Calculated properties

Calculations on 3R-NbSe2 [R3m] with PET-MAD-S 1.6 (machine-learned potential) (remark: doubtful: it includes the strain energy of another functional's geometry) yield a formation energy of -0.96 eV/atom.
With MACE-MPA-0 (machine-learned potential), we obtain for the (11-20) rhombohedral HfZrCN surface [R3m] (film 6.5 angstroms in thickness) a surface energy of 2.79 J/m2.
With MACE-MPA-0 (machine-learned potential), we obtain for PdNi5 [C2/m] a shear modulus (Hill average) of 83.69 GPa, a Young's modulus (Hill average) of 220.5 GPa, a Poisson's ratio (Hill average) of 0.317, a longitudinal speed of sound in a polycrystal of 5.764 km/s, a transverse speed of sound in a polycrystal of 2.981 km/s and an elastic Debye temperature of 437.0 K.
With LDA, we obtain for the (11-20) trigonal HfWC surface [P3m1] (film 7.7 angstroms in thickness) a work function of 3.78 eV.